Simulation summary

1. gas-phase reaction HfI4 + Si(NH2)4 → Hf(NH2)I3 + SiI(NH2)3, second reactant: a molecular model of an amino group; surface modeled: silicon nitride: transition-state theory with Eckart tunneling on PBE0-D3(BJ)//ωB97X-D3(BJ) (remark: not checked against measurements; the pair has a much lower bound form, so the molecule may stay on the site instead; another of the model's groups binds in the highest saddle, which may lie too low; overstated, as the saddle lies below the reactants; the pair may be trapped as a complex) log10(k_∞/cm³ molecule⁻¹ s⁻¹) at 100 °C -11.1, log10(k_∞/cm³ molecule⁻¹ s⁻¹) at 200 °C -10.2, log10(k_∞/cm³ molecule⁻¹ s⁻¹) at 300 °C -10.8, log10(k_∞/cm³ molecule⁻¹ s⁻¹) at 400 °C -11.5
2. gas-phase dissociative ionization e⁻ + GeH2(iPr) → GeH2⁺ (as loosely held pieces) + iPr + 2 e⁻: ωB97M-V//ωB97X-D3(BJ) (remark: not checked against measurements) minimum energy thermochemically required for the reaction at 0 K 10.53 eV
3. bixbyite indium(III) oxide (space group Ia-3), substitutional Ru impurity at the In site, charge +2, spin 3/2, on the In site with 6 O at a mean 2.18 Å, about S6 symmetry, nucleus: In with 6 O at 2.10 to 2.33 Å, 3.36 Å from the atom with the most spin, mean of 6 alike: PBEsol on HSE06 geometries Voronoi spin population of the atom 0.013 electrons
4. single-layer MoSe2 encapsulated by one WSe2 layer on each side in an AbA BaB AbA sequence, sites lettered from the bottom, anions in capitals, strained to a common lattice: optB86b-vdW (remark: not checked against measurements) out-of-plane distance between the interfacial atomic planes of layers 1 and 2 from the bottom 3.181 Å, out-of-plane distance between the interfacial atomic planes of layers 2 and 3 from the bottom 3.181 Å
5. hafnon (hafnium silicate), substitutional Al impurity at the Si site, net spin 1 μB at charge 0 and 0 μB at charge -1: HISS (remark: the same atoms are lower as another defect; the carrier changes its orbital on the way; such barriers missed their lab check, and real ones can be far lower) Marcus hole-capture barrier, q = -1 0.01 eV
6. native-oxide model for ruthenium consisting of a disordered RuO2 layer on Ru(0001) with 3.8 OH per square nanometre, full inhibitor layer of acetylacetone (enol) (bound by Hacac + OH* → C5H7O2* + H2O), 1.57 nm² cell, 2.5 molecules per nm²: r2SCAN+rVV10 (remark: one patch of a glass that a learned potential made; sensitive to the site) maximum pinhole diameter after loss of the most weakly bound molecule 6.7 Å, projected vdW area of the molecules per unit surface area, overlaps counted once 0.71, widest opening diameter 3.9 Å, average layer height above the surface, taken at the molecules' uppermost atoms 4.0 Å
7. added aluminum atom in amorphous SiOₓ at x = 1.75, charge +1, mean over cells' lowest sites: r2SCAN (remark: the glass is a bond-switching model) total magnetization 0 μ_B
8. an adatom of Ti on the Se face on free-standing monolayer MoSSe (Janus 2H): rev-vdW-DF2 (remark: the same atoms are lower as another defect; not checked against measurements) neutral formation energy referenced to hcp Ti 3.31 eV